A neutral vacancy on the La sublattice (V_La) in Pd7La (space group Fm-3m) (Pd-rich environment, 32 atoms per supercell) was studied in r2SCAN, where its defect formation energy equals 1.37 eV. A neutral Ni-on-Cu antisite (site 2 of 3) in Ni4Cu3Al (space group Pmm2) (32-atom cell, from the pure elements) was studied in HSE06 (remark: doubtful: it includes the strain energy of another functional's geometry), where its defect formation energy equals -0.22 eV. Within r2SCAN+D3(BJ), a neutral H interstitial in K3Cu2O4 (space group Cmcm) (36-atom cell, from the pure elements) (remark: doubtful: it includes the strain energy of another functional's geometry) is found to have a defect formation energy of -0.29 eV. A neutral O vacancy (site 2 of 2) in HCrO2 (space group Cc) (32-atom cell, from the pure elements) was studied in vdW-DF-C09 (remark: doubtful: it includes the strain energy of another functional's geometry), where its defect formation energy equals 5.56 eV.